Calculated properties

With r2SCAN+rVV10, we obtain for the Pb(110)/1L GaSe contact a work per unit area to rigidly separate the interface of 0.303 J m-2, an interlayer distance of 3.21 Å, a contact work function of 3.76 eV and a sheet-induced vacuum level shift of 0.165 eV.
Calculations on Fd-3m Ge(110) on Fm-3m Ba2MgWO6(110), fit 2 with r2SCAN+rVV10 with HSE06 band edges yield a valence band offset Ev(Ge) − Ev(Ba2MgWO6) of 4.13 eV and a conduction band offset Ec(Ge) − Ec(Ba2MgWO6) of 0.510 eV.
With r2SCAN+rVV10 with HSE06 band edges, we obtain for P63/m Si3N4(0001) on R-3m RbLaS2(0001), fit 2 a valence band offset Ev(Si3N4) − Ev(RbLaS2) of -2.07 eV and a conduction band offset Ec(Si3N4) − Ec(RbLaS2) of 0.293 eV.
With r2SCAN+rVV10 with HSE06 band edges, we obtain for AlGaAs2(112) [zincblende (110)] covered by SiTe2(0001) (remark: this method failed a lab check: a barrier's change between two metals on one substrate) an n-type SBH of 1.04 eV and a p-type SBH of 0.707 eV.
Calculations on a Pd(100)/TiO2(112) [I41/amd] stack with r2SCAN+rVV10 (remark: this method failed a lab check: work of separation) yield an interfacial work of separation of 1.03 J m-2.
With dielectric-dependent PBE0, we obtain for In0.5Y0.5O0.91N0.39 in contact with 4H-SiC (remark: a learned potential made the glass) a calculated band-gap energy of the gate insulator of 2.48 eV.
Calculations on F-43m CdSe(110) on Imma Zn2SnO4(010) [spinel (110)] with r2SCAN+rVV10 with HSE06 band edges yield a valence band offset Ev(CdSe) − Ev(Zn2SnO4) of 1.18 eV and a conduction band offset Ec(CdSe) − Ec(Zn2SnO4) of -0.242 eV.
Calculations on a CoSi2(110)/SiGe(110) stack, lattice match 2 with r2SCAN+rVV10 yield a shortest nearest-neighbour distance across the interface of 2.27 Å and an interfacial dipole of 0.0402 eV.
With r2SCAN+rVV10 with HSE06 band edges, we obtain for BaAu2P4(001) grown on cubic ZrO2(110) a valence band offset Ev(BaAu2P4) − Ev(ZrO2) of 3.02 eV and a conduction band offset Ec(BaAu2P4) − Ec(ZrO2) of -1.21 eV.
With r2SCAN+rVV10, we obtain for the Ir(001)–Ga2O3(010) (β-gallia type) interface an interfacial distance of 1.53 Å.
With r2SCAN+rVV10 with HSE06 band edges, we obtain for SnS2 on BiOBr (remark: this method failed a lab check: barrier for holes) a valence band offset Ev(BiOBr) − Ev(SnS2) of -0.557 eV.
With r2SCAN+rVV10, we obtain for the RhTe2/1L GaTe contact a work per unit area to rigidly separate the interface of 0.285 J m-2, an interlayer distance of 3.47 Å, a contact work function of 5.19 eV and a sheet-induced vacuum level shift of -0.658 eV.